With OFR2, we obtain for CdAg5Zn2 (space group I4/mmm, tetragonal) (remark: doubtful) a mean density of states in a window of roughly ±0.2 eV centred on E_F of 0.299 states/eV per atom.
With LDA, we obtain for FePt2Zn (space group P4/mmm, tetragonal) (-1.2% equibiaxial strain in (001)) a mean density of states in a window of roughly ±0.2 eV centred on E_F of 0.507 states/eV per atom, an average Fermi velocity of 5.480 10⁵ m/s, a DOS spin polarization near E_F of -31.13 %, a maximum site-projected spin moment of 2.739 μ_B, an atomic orbital magnetic moment (most magnetic element) of 0.093 μ_B and a total energy per atom referenced to zero strain of 3.395 meV/atom.
Calculations on BaAg2GeSi (space group I4mm) with r2SCAN yield a mean density of states in a window of roughly ±0.2 eV centred on E_F of 0.354 states/eV per atom.
With SCAN, we obtain for CsNbCl3 (space group P63/mmc, hexagonal) (at the lattice parameters of CsVCl3) (remark: doubtful: a missing or small moment may come from starting with too little spin, or none) a mean density of states in a window of roughly ±0.2 eV centred on E_F of 1.421 states/eV per atom.
Calculations on CGeSi (space group P-3m1) with MS2 yield a mean density of states in a window of roughly ±0.2 eV centred on E_F of 0.138 states/eV per atom.
With HLE17, we obtain for HgSnBi2 (space group Fm-3m) (at 4.5 GPa) (remark: doubtful) a mean density of states in a window of roughly ±0.2 eV centred on E_F of 0.630 states/eV per atom and an average Fermi velocity of 8.330 10⁵ m/s.
Calculations on PuSe (space group Pm-3m) with r2SCAN yield a mean density of states in a window of roughly ±0.2 eV centred on E_F of 0.768 states/eV per atom, an average Fermi velocity of 2.200 10⁵ m/s, a DOS spin polarization near E_F of 98.89 %, a Hill-averaged shear modulus G_H of 38.22 GPa, an E_Hill of 98.80 GPa and a second-order elastic constant C11 of 123.8 GPa.
With r2SCAN, we obtain for Sc3CoIn2 (space group P4/mmm) (at 15 GPa) a mean density of states in a window of roughly ±0.2 eV centred on E_F of 0.392 states/eV per atom and a DOS spin polarization near E_F of -20.10 %.
With r2SCAN, we obtain for MgHfZrAg (space group P4mm, tetragonal) a mean density of states in a window of roughly ±0.2 eV centred on E_F of 0.383 states/eV per atom and an average Fermi velocity of 5.075 10⁵ m/s.
With HSE06, we obtain for orthorhombic WB (+0.8% uniaxial strain parallel to [010]) a mean density of states in a window of roughly ±0.2 eV centred on E_F of 0.321 states/eV per atom, an average Fermi velocity of 8.008 10⁵ m/s, a total energy per atom referenced to zero strain of 0.848 meV/atom and an applied uniaxial stress (σ > 0 for tension) of 3.297 GPa.
With r2SCAN, we obtain for gamma′-TaCo3 (+3% uniaxial strain parallel to [111]) a mean density of states in a window of roughly ±0.2 eV centred on E_F of 0.745 states/eV per atom, an average Fermi velocity of 2.843 10⁵ m/s, a total energy per atom referenced to zero strain of 14.17 meV/atom and an applied uniaxial stress (σ > 0 for tension) of 12.84 GPa.
Calculations on PdNiAu6 (space group I4/mmm, tetragonal) (+2% equibiaxial strain in (001)) with PBEsol yield a mean density of states in a window of roughly ±0.2 eV centred on E_F of 0.453 states/eV per atom, a total energy per atom referenced to zero strain of 1.804 meV/atom and a mean biaxial stress (tension positive) of 0.882 GPa.
With SCAN, we obtain for AlB2-type NbB2 (space group P6/mmm) (+2.25% shear strain between [1-100] and [11-20]) a mean density of states in a window of roughly ±0.2 eV centred on E_F of 0.335 states/eV per atom and an average Fermi velocity of 8.342 10⁵ m/s.
With HSE06, we obtain for URhIn (space group P-62m, hexagonal) (+1% equibiaxial strain in (0001)) a mean density of states in a window of roughly ±0.2 eV centred on E_F of 0.624 states/eV per atom, a DOS spin polarization near E_F of 9.78 % and a maximum site-projected spin moment of 2.070 μ_B.
Calculations on WRh7 (space group Fm-3m) with PBEsol yield a mean density of states in a window of roughly ±0.2 eV centred on E_F of 0.910 states/eV per atom, a Hill-averaged shear modulus G_H of 177.4 GPa, an E_Hill of 446.4 GPa, a second-order elastic constant C11 of 483.6 GPa, a second-order elastic constant C12 of 219.4 GPa and a second-order elastic constant C44 of 216.1 GPa.
With r2SCAN, we obtain for YSe2 (space group P4/nmm, tetragonal) a mean density of states in a window of roughly ±0.2 eV centred on E_F of 0.137 states/eV per atom.
With PBEsol+SOC, we obtain for Ti2FeIr2PdAl2 (space group P-4m2, tetragonal) a mean density of states in a window of roughly ±0.2 eV centred on E_F of 0.480 states/eV per atom, a maximum site-projected spin moment of 0.714 μ_B and a max. abs. orbital moment on a single atom of 0.003 μ_B.
Calculations on L12 PdCu3 (space group Pm-3m, cubic) with LDA (VWN) yield a mean density of states in a window of roughly ±0.2 eV centred on E_F of 0.393 states/eV per atom and an average Fermi velocity of 6.785 10⁵ m/s.
With LDA, we obtain for Rh3Te4 (space group C2/m, monoclinic) (at the lattice parameters of Ti3Te4) a mean density of states in a window of roughly ±0.2 eV centred on E_F of 0.473 states/eV per atom.
With r2SCAN+rVV10, we obtain for TiNb4 (space group C2/m, monoclinic) (-0.8% uniaxial strain parallel to [100]) a mean density of states in a window of roughly ±0.2 eV centred on E_F of 1.363 states/eV per atom.
Calculations on CrPd2Ag (space group P4/mmm) (at 16 GPa) with PBEsol yield a mean density of states in a window of roughly ±0.2 eV centred on E_F of 0.754 states/eV per atom, an average Fermi velocity of 3.068 10⁵ m/s, a DOS spin polarization near E_F of 81.22 % and a maximum site-projected spin moment of 3.084 μ_B.
Calculations on MgCuAgZn6 (space group Cm, monoclinic) with r2SCAN+D3(BJ) yield a mean density of states in a window of roughly ±0.2 eV centred on E_F of 0.242 states/eV per atom.
With HSE03, we obtain for Zr5Mo2 (space group I4/mmm, tetragonal) (at the lattice parameters of Nb5Mo2) a mean density of states in a window of roughly ±0.2 eV centred on E_F of 1.171 states/eV per atom.
With r2SCAN, we obtain for CoPtNi4 (space group Pm) a mean density of states in a window of roughly ±0.2 eV centred on E_F of 0.931 states/eV per atom, a DOS spin polarization near E_F of -66.08 % and a maximum site-projected spin moment of 2.031 μ_B.